Simulation summary

4H-SiC(0001), with one H on each top Si atom, reaction Si-H* + Hf(NEtMe)4 → Si-NEtMe* + HfH(NEtMe)3 (Hf(NEtMe)4 = tetrakis(ethylmethylamido)hafnium), 1.56 nm² cell
functional: r²SCAN+rVV10
remark: on the hexagonally stacked one of this polytype's two terraces
bond distance of the new Si-N bond in the final state: 1.74 Å

hydrogen-passivated Si<sub>0.5</sub>Ge<sub>0.5</sub>(100)-(2×1) surface with a single H on every dimer atom, reaction Si-H* + Hf(NEtMe)4 → Si-NEtMe* + HfH(NEtMe)3 (Hf(NEtMe)4 = tetrakis(ethylmethylamido)hafnium), cell footprint 1.22 nm²
functional: r²SCAN+rVV10
remark: one random arrangement of the alloy
bond distance of the new Si-N bond in the final state: 1.72 Å